Computed values

Crystal; Symmetry; System; Functional; Remark; Result
CaMg2La intermetallic; Fm-3m; neutral V(Ca), supercell of 32 atoms; DFT-r2SCAN; -; "mean outward shift of the defect site's first shell of neighbours -0.149 Å; largest shift of a host atom 0.149 Å"
CsF4H4MnO2; C2/c; neutral V(H) (site 2 of 2), supercell of 24 atoms; DFT-PBEsol; -; "mean outward shift of the defect site's first shell of neighbours 0.232 Å; largest shift of a host atom 0.431 Å"
Sc2InN3; C2/c; neutral Sc vacancy (site 2 of 2), 36-atom cell; DFT-r2SCAN; -; "mean outward shift of the defect site's first shell of neighbours 0.153 Å; largest shift of a host atom 0.169 Å"
lutetium titanium oxide (Lu2TiO5); C2/c; neutral V(Lu), supercell of 32 atoms; DFT-r2SCAN; -; "mean outward shift of the defect site's first shell of neighbours 0.238 Å; largest shift of a host atom 0.751 Å"
ZrRhZnIn intermetallic; F-43m; neutral V(Rh), supercell of 32 atoms; DFT-r2SCAN; -; "mean outward shift of the defect site's first shell of neighbours -0.052 Å; largest shift of a host atom 0.063 Å"
NbTi2Mo2S10; Cm; neutral S vacancy (site 4 of 10), 30-atom cell; r²SCAN+D3(BJ); -; "mean outward shift of the defect site's first shell of neighbours 0.247 Å; largest shift of a host atom 0.601 Å"
Mn2IrCo3Ga2 intermetallic; P-4m2; neutral Co(Mn), supercell of 32 atoms; DFT-r2SCAN; -; "mean outward shift of the defect site's first shell of neighbours -0.013 Å; largest shift of a host atom 0.055 Å"
gold gallium antimonide (Au8Ga2Sb); P-1; neutral V(Au) (8-fold site), supercell of 33 atoms; DFT-PBEsol; -; "mean outward shift of the defect site's first shell of neighbours -0.319 Å; largest shift of a host atom 2.436 Å"
Ti4TaRu3Cu2 intermetallic; Cm; neutral V(Cu) (14-fold site), supercell of 30 atoms; DFT-r2SCAN; -; "mean outward shift of the defect site's first shell of neighbours -0.025 Å; largest shift of a host atom 0.090 Å"
iron rhodium sulfide (FeRhS4); P21/c; neutral V(S) (next to 2 Fe, 1 Rh and 1 S), supercell of 24 atoms; DFT-r2SCAN; -; "mean outward shift of the defect site's first shell of neighbours 0.038 Å; largest shift of a host atom 0.153 Å"
strontium titanium aluminum oxide (Sr2TiAlO6); Fm-3m; neutral V(Sr), supercell of 40 atoms; DFT-r2SCAN; -; "mean outward shift of the defect site's first shell of neighbours 0.055 Å; largest shift of a host atom 0.093 Å"
ordered Zr0.8Ti0.2In; P4/mmm; neutral V(Ti), supercell of 40 atoms; DFT-r2SCAN; -; "mean outward shift of the defect site's first shell of neighbours -0.044 Å; largest shift of a host atom 0.096 Å"
Ba3OSi; Imma; neutral V(O), supercell of 30 atoms; DFT-r2SCAN; -; "mean outward shift of the defect site's first shell of neighbours 0.124 Å; largest shift of a host atom 0.162 Å"
Fe5Pt6Ni; Cmmm; neutral Fe vacancy (site 2 of 3), 36-atom cell; DFT-r2SCAN; -; "mean outward shift of the defect site's first shell of neighbours -0.030 Å; largest shift of a host atom 0.104 Å"
AsTe2Tl; R3m; neutral Te(Tl), supercell of 28 atoms; DFT-r2SCAN; -; "mean outward shift of the defect site's first shell of neighbours -0.026 Å; largest shift of a host atom 0.274 Å"
Na3AlF6; P21/c; neutral F vacancy (site 1 of 3), 40-atom cell; DFT-r2SCAN; -; "mean outward shift of the defect site's first shell of neighbours -0.003 Å; largest shift of a host atom 0.083 Å"
V3Mo2Pd intermetallic; P4/mmm; neutral Mo(V) (next to 4 Mo, 4 Pd and 6 V), supercell of 24 atoms; DFT-r2SCAN; -; "mean outward shift of the defect site's first shell of neighbours 0.031 Å; largest shift of a host atom 0.148 Å"
CrRh2Sn intermetallic; I4/mmm; neutral Rh(Sn), supercell of 32 atoms; DFT-r2SCAN; -; "mean outward shift of the defect site's first shell of neighbours -0.061 Å; largest shift of a host atom 0.171 Å"
NiAgIn4 intermetallic; P4/mmm; neutral V(In), supercell of 24 atoms; DFT-r2SCAN; -; "mean outward shift of the defect site's first shell of neighbours -0.068 Å; largest shift of a host atom 0.573 Å"
hafnium tantalum carbide (HfTa3C4); Cmmm; neutral V(Ta) (site 1 of 2), supercell of 32 atoms; DFT-r2SCAN; -; "mean outward shift of the defect site's first shell of neighbours 0.081 Å; largest shift of a host atom 0.099 Å"
gold indium antimonide (Au4InSb); P2/c; neutral In(Sb), supercell of 24 atoms; DFT-r2SCAN; -; "mean outward shift of the defect site's first shell of neighbours -0.026 Å; largest shift of a host atom 0.050 Å"
ScPtPd2 intermetallic; P4/mmm; neutral V(Sc), supercell of 32 atoms; DFT-r2SCAN; -; "mean outward shift of the defect site's first shell of neighbours -0.028 Å; largest shift of a host atom 0.040 Å"
ordered PbSnSe0.5Te1.5; P1; neutral V(Te) (site 2 of 3), supercell of 32 atoms; DFT-PBEsol; -; "mean outward shift of the defect site's first shell of neighbours -0.099 Å; largest shift of a host atom 0.249 Å"
MnIr3Al2 intermetallic; P4/mmm; neutral V(Mn), supercell of 24 atoms; DFT-r2SCAN; doubtful: the result may have an error that comes from the set-up or the analysis; mean outward shift of the defect site's first shell of neighbours -0.038 Å